First-principles data

* diamond (C), B substitutional (B_{C}), charge state q = 0, spin S = 1/2: GGA-PBEsol (remark: its small supercell probably lowers the symmetry; rough, as its electronic state depends on the k-points; the force constants are rough; sensitive to a small gap between the defect's levels) minimum principal value of the onsite force-constant tensor Φii of the boron atom 33.2 eV/Å², on-site IFC of B (intermediate axis) 36.6 eV/Å², largest eigenvalue of the on-site force-constant matrix of B 36.8 eV/Å²
* zinc-blende InP, B substitutional on In (B_{In}), zero net charge: GGA-PBEsol on-site IFC of B (isotropic) 9.4 eV/Å²
* MgO (space group Fm-3m), B on Mg's site, charge -1, B relaxed off the site: r²SCAN minimum principal value of the onsite force-constant tensor Φii of the boron atom 8.3 eV/Å², on-site IFC of B (intermediate axis) 8.3 eV/Å², largest eigenvalue of the on-site force-constant matrix of B 23.5 eV/Å²